DFT results

compound & space group & functional & bulk modulus B_0 [GPa] & experiment \\
\hline
Ba2ZrSnO6 & P4/mmm & SevenNet-l3i5+D3(BJ) (machine-learned potential) & 151 & - \\
rock salt ZrN & - & PET-OMat-S (machine-learned potential) & 239 & bulk modulus = 248 GPa \\